Computed values

Ge$_2$SeS (space group R3m) by rev-vdW-DF2 → heat of formation -0.3 eV per atom
VMoO$_5$ (space group P4/n) by r2SCAN → total magnetic moment per atom 0.0 μB per atom
FeGa2Te5 (space group Pmma) by r2SCAN+rVV10 → total magnetic moment per atom 0.0 μB per atom
PdB$_3$ (space group P6$_3$/mmc) by r2SCAN → heat of formation 0.2 eV per atom
NiGeWO$_6$ (space group P1) by r2SCAN+U → cell volume per atom 12 Å³ per atom
SrSeS2 (space group P-421m) by r2SCAN+rVV10 → bulk elastic modulus 46 GPa
TiCu$_3$Au$_2$ (space group P4/mmm) by PET-OMat, harmonic, on a structure that the potential relaxed and DFT didn't → lowest zone-center optical phonon frequency (MLIP, imaginary shown as negative) 71 cm-1, MLIP highest zone-center phonon frequency without the non-analytical correction 210 cm-1, MLIP-predicted frequency of the softest cell-doubling mode (negative for an unstable mode) -7 cm-1, phonon ω$_{max}$ (MLIP) 223 cm-1
CaSc$_2$Rh$_3$ (space group P4/mmm) by r2SCAN → heat of formation -0.8 eV per atom